{"compound": "TiCrRu2As2", "space_group": "#160", "method": "DFT-r2SCAN", "net spin moment [μ_B/atom]": 0.00}
{"compound": "Na2InSn", "space_group": "#164", "method": "r2SCAN+rVV10", "net spin moment [μ_B/atom]": 0.00}